Calculated properties

When rhombohedral K2CdSnBr6 in R3, #146 is calculated with AM05, the conduction-band effective mass is 0.38 m_0.
When trigonal SrZrSeO6 in P312, #149 (at the lattice parameters of SrZrTeO6) is calculated with HSE06, the mean nearest-neighbour (NN) spacing is 1.944 angstrom and the average of the 6 shortest interatomic distances from the Se site is 1.819 angstrom.
When rhombohedral Ag2TiCl6 in R-3, #148 is calculated with rev-vdW-DF2, the directionally averaged hole effective mass (harmonic mean) is 1.795 m_0, the Hill shear modulus is 7.85 GPa, the E_Hill is 21.33 GPa, the C11 is 36.46 GPa and the C12 is 23.61 GPa.
When orthorhombic Ru4Ni5Pt in Amm2, #38 is calculated with HSE06, the calculated electronic band gap is 0.00 eV.
We ran MS0 on ZrS in P63/mmc and found that its average DOS within approximately ±0.2 eV of the Fermi level is 0.354 states/eV per atom, its mean Fermi velocity ⟨vF⟩ is 4.162 10⁵ m/s and its relative energy E_rel (reference: P4/nmm structure) is -96.13 meV atom⁻¹.
We ran PBEsol on tetragonal TaPd2Au in I4/mmm, #139 and found that its Debye temperature ΘD from the average sound velocity is 311.9 K.
We ran r2SCAN on tetragonal SrAu5Zn in I-4m2, #119 (at 5 gigapascals) and found that its mean atomic volume is 18.9 Å³ per atom.
When PbSnTe2 in P4/mmm is calculated with r2SCAN, the ΔE relative to the Pmm2 configuration is 3.491 meV atom⁻¹.
We ran r2SCAN on rhombohedral BaCrF6 in R-3m, #166 (antiferromagnetic order between adjacent (10-11) planes) and found that its net spin moment is 0.00 Bohr magnetons per atom.
We ran HSE06 on monoclinic Cu2HfTe3 in C2/m, #12 (uniaxial [100] strain of -3.6%, laterally clamped) and found that its calculated electronic band gap is 0.72 eV.
We ran rVV10 on C18H10Cl2O2S2 in P-1 (+1.5% uniaxial strain along [100], other dimensions held) (remark: doubtful) and found that its directionally averaged hole effective mass (harmonic mean) is 5.004 m_0.
When monoclinic HfZr2VN4 in C2, #5 is calculated with PBEsol, the average DOS within approximately ±0.4 eV of the Fermi level is 0.443 states/eV per atom, the spin polarization P close to the Fermi level is 19.26 % and the maximum local spin moment is 1.020 Bohr magnetons.
When triclinic InTeF in P-1, #2 is calculated with rev-vdW-DF2, the ΔEf is -1.25 eV/atom.
We ran r2SCAN on tetragonal MnRhPd6 in P4/mmm, #123 (remark: doubtful) and found that its average DOS within approximately ±0.4 eV of the Fermi level is 1.155 states/eV per atom, its Hill shear modulus is 59.85 GPa, its E_Hill is 161.5 GPa, its C11 is 288.9 GPa, its C12 is 97.06 GPa and its C13 is 154.7 GPa.
We ran HSE06+BSE on Na2ZrSeO6 in R-3 (+1% biaxial strain in the (0001) plane) and found that its binding energy of the lowest Q = 0 exciton is 0.517 eV and its n(589 nm) with excitonic effects is 2.046.
When CrPt2 in Cmcm is calculated with r2SCAN, the calculated electronic band gap is 0.00 eV.
We ran rVV10 on monoclinic C6H2Cl2O4 in P21/c, #14 and found that its directionally averaged hole effective mass (harmonic mean) is 2.761 m_0.
When tetragonal NbW2Mo4 in I4mm, #107 is calculated with PET-OMat-S (machine-learned potential), the mean atomic volume is 16.2 Å³ per atom.
When tetragonal BaSr2MgBi2O in I4mm, #107 is calculated with HSE06, the mean atomic volume is 32.3 Å³ per atom.
When MnFe8Pd2Ni in Pmm2 (-1.2% uniaxial strain along [001]) is calculated with PBEsol (remark: doubtful), the longest Pd–neighbour distance in the first coordination sphere is 2.604 angstrom and the mean lateral strain ε_lat is 0.454 %.
When LaSc3As4Se4 in Pm (on the lattice of LaSc3As4Te4) is calculated with HSE06, the mean nearest-neighbour (NN) spacing is 2.804 angstrom and the average of the 7 shortest interatomic distances from the Se site is 3.132 angstrom.
When monoclinic NiSi in C2, #5 is calculated with LAK (remark: doubtful: it includes the strain energy of another functional's geometry), the ΔEf is -0.11 eV/atom. In the lab, NiSi (Pnma) shows a formation enthalpy of -85.3 kJ/mol, or -0.442 eV/atom (298 K).
When orthorhombic NaAuO2 in Cmcm, #63 is calculated with optB86b-vdW (remark: doubtful: it includes the strain energy of another functional's geometry), the ΔEf is -0.88 eV/atom.
We ran SevenNet-0 (machine-learned potential) on Na3LiO4 in Amm2 and found that its ΔEf is -1.10 eV/atom.